Computed values

B1 indium nitride, +2.4% equibiaxial strain in (001), other strain components zero
functional: GFN1-xTB (tight binding)
lowest optical phonon frequency at Γ (imaginary shown as negative): 208.4 cm-1